Simulation summary

When a surface Ru atom (bonded to H and 9 Ru, and to C of the adsorbate; level with the adsorbate-free surface's top heavy atom; one of 4 alike) beside intact adsorbed HfCp2Me2 on pristine Ru(0001) (areal coverage of 0.99 per square nanometer) is calculated with r2SCAN ΔSCF on r2SCAN+rVV10 geometries (remark: its lab check passed, but had no case like this; partly dissociated, with a bond stretched by over 18%), the BE(Ru 3d5/2) relative to the Fermi edge with single-line experimental calibration is 279.74 eV, the Ru 3d5/2 relative binding energy (substrate line set to zero) is -0.26 eV, the initial-state contribution to the Ru 3d5/2 core-level shift relative to the substrate peak is -0.22 eV and the final-state relaxation term in BE(Ru 3d5/2) − BE(substrate Ru 3d5/2) is -0.04 eV.
When a surface Ru atom (bonded to 6 Al and 4 Ru, and to 2 C of the adsorbate; 0.2 Å above the adsorbate-free surface's top heavy atom) beside intact adsorbed CoCp2 on clean (110)-oriented RuAl surface (areal coverage of 1.00 per square nanometer) is calculated with r2SCAN ΔSCF on r2SCAN+rVV10 geometries (remark: its lab check passed, but had no case like this; partly dissociated, with a bond stretched by over 18%; may be in another magnetic state; its calibration, in a metal, may not carry over; at best metastable, as a reacted form is lower), the BE(Ru 3d5/2) relative to the Fermi edge with single-line experimental calibration is 279.01 eV.
When a Ru atom (bonded to 7 C, and to 3 Pd of the surface) of intact adsorbed Ru(EtCp)2 on pristine Pd(111) (areal coverage of 0.95 per square nanometer) is calculated with r2SCAN ΔSCF on r2SCAN+rVV10 geometries (remark: its lab check passed, but had no case like this; partly dissociated, with a bond stretched by over 18%; its calibration, in a metal, may not carry over; less sure for a transition metal in a compound), the BE(Ru 3d5/2) relative to the Fermi edge with single-line experimental calibration is 279.80 eV.